Boltzmann equation in r²SCAN run on RhBO₃ (space group R3̄c, no. 167), temperature: 500 finished: isotropic average of the lattice thermal conductivity tensor at 500 K (Boltzmann transport, r2SCAN meta-GGA) = 33.67 W m-1 K-1, lattice contribution to the thermal conductivity along the least conducting axis at 500 K, calculated by solving the BTE with the r²SCAN functional = 31.09 W m-1 K-1, r2SCAN Boltzmann-transport lattice thermal conductivity anisotropy (highest/lowest direction) at 500 K = 1.12, mean phonon Γ/ω at 500 K (r2SCAN BTE) = 1.10 %, r2SCAN BTE coherent share of κ_lat at 500 K = 1.00 %